Calculations on adsorbed Rh(CH₃NC(CH₃)NCH₂)(CO)₂ on the (111) surface of rhodium with rev-vdW-DF2 (remark: this method missed its lab check; a bond is so stretched that an adsorbate may be little more than its pieces; a ligand is bound by another atom than usual) yield a ΔE_form, energy zero set by solid Rh and CH₄, NH₃, H₂O and H₂ gases of 5.84 eV.
Calculations on Mo(CH2CHCHCH2)2(CH2CHCCH2) adsorbed on Mo(110) with r2SCAN+rVV10//rev-vdW-DF2 (remark: the same calculation in rev-vdW-DF2 missed its lab check) yield a formation energy referenced to solid Mo and gas-phase CH₄ and H₂ of 8.64 eV.
Calculations on an O vacancy near the interface of amorphous HfO2 on amorphous InGa3Zn2O8 (0.7 Å into the amorphous InGa3Zn2O8 from interface 1, at a site bonded to 1 Ga + 1 Hf + 1 Zn, Fermi level at the VBM of amorphous InGa3Zn2O8, against O2 molecules) with HSE (remark: one site in one model; a nearby site is lower; a lower state of another sort isn't counted; not converged with the cell's size; a lower structure may be missing; not checked against measurements) yield a formation energy for a defect charge of +2 of -2.88 eV.
Calculations on Al(acac) adsorbed on Ru(0001) (acac: acetylacetonate) with r2SCAN+rVV10//rev-vdW-DF2 (remark: the same calculation in rev-vdW-DF2 missed its lab check) yield a formation energy w.r.t. Al(s) + CH₄(g) + H₂O(g) + H₂(g) of 2.15 eV.
Calculations on the cyclo-CH(O)CHCH₂CH₂CHCH adsorption structure on Ir(111) with RPBE//rev-vdW-DF2 (remark: the same calculation in rev-vdW-DF2 missed its lab check) yield a formation energy referenced to gas-phase H₂O, CH₄ and H₂ of 7.80 eV.
Calculations on CH3CH adsorbed on Mo/N-terminated β-Mo2N(001) with optB88-vdW//rev-vdW-DF2 (remark: the same calculation in rev-vdW-DF2 missed its lab check) yield a formation energy w.r.t. CH₄(g) + H₂(g) of 1.16 eV.
With HSE, we obtain for N occupying the oxygen site in underdense a-InGaZnO₄ (ρ = 4.75 g cm⁻³) (EF = E_CBM, chemical potentials from ½N₂ and ½O₂, O site with bonds of 1.88 Å to Ga, 2.01 Å to Zn, and 2.26 and 2.45 Å to In before substitution) (remark: a learned potential made the glass; not checked against measurements, and a related check on crystals missed; one site in one model) an energy of formation for charge state +1 of 4.84 eV and an energy of formation for charge state -1 of 3.29 eV.
Calculations on an interstitial N2 molecule in amorphous In-Ga-Zn oxide (In:Ga:Zn = 1:3:2) (at a site beside a void where it rests at charge 0 as an N2 molecule, with N bonded to Zn at 2.29 Å, and N bonded to no metal, Fermi level at the conduction band minimum, against N2 gas) with HSE06 (relaxed in HSE06) (remark: a learned potential made the glass; not checked against measurements; without dispersion; one site in one model) yield an energy of formation for charge state 0 of 1.96 eV.
With HSE, we obtain for Cl_i in a-In-Ga-O (In:Ga = 1:2) (vs. ½Cl₂, Fermi level set to the CB edge, relaxed site structure for q = -1: twofold-coordinated chloride, r(Cl–Ga) = 2.47 Å and r(Cl–In) = 2.50 Å) (remark: a learned potential made the glass; not checked against measurements; one site in one model) an energy of formation for charge state -1 of -0.36 eV.
Calculations on SiHBr* on Si-terminated t-MoSi₂(112) with rev-vdW-DF2 (remark: this method missed its lab check) yield a formation energy referenced to gas-phase SiH₄, HBr and H₂ of -1.54 eV.
Calculations on a Ga vacancy near the interface of Al2O3 on GaN(0001) (6.1 Å into the GaN from interface 1, the Ga face, (0001), of GaN against Al2O3, at a site bonded to 4 N, Fermi level at the VBM of GaN, against α-Ga) with HSE (remark: one site in one model; the defect moves or rebonds away from this site; a hybrid's energy for a metal is a doubtful reference; not checked against measurements) yield a formation energy for a defect charge of +4 of 5.21 eV, a formation energy for a defect charge of +3 of 5.30 eV and a formation energy for a defect charge of +2 of 6.22 eV.
With HSE06 (relaxed in HSE06), we obtain for amorphous indium gallium zinc oxide (In:Ga:Zn = 2:1:2 in atomic ratio) with interstitial chlorine (at a site where it rests at charge -1 as a chloride ion, with Cl bonded to Zn at 2.45 Å, In at 2.58 Å, Zn at 2.63 Å, In at 2.76 Å, Fermi level at the conduction band minimum, against ½Cl2) (remark: a learned potential made the glass; not checked against measurements; one site in one model) an energy of formation for charge state -1 of -0.44 eV.